monoclinic ordered In0.5Al0.25Ga0.25S (space group #5)
functional: GGA-PBEsol
a: 9.804 angstrom
unit cell dimension b: 8.009 angstrom
cell length c: 5.925 angstrom
crystal density: 4.056 g cm⁻³
mean nearest-neighbour distance: 2.441 angstrom
conventional unit cell angle β: 126.9 deg

Ni3In2Ge (space group P6/mmm), -2.4% biaxial strain in the (11-20) plane
functional: PET-MAD-S 1.6 (machine-learned potential)
E(ε) − E(0): 10.90 meV atom⁻¹
mean in-plane normal stress in the tension-positive convention: -4.522 GPa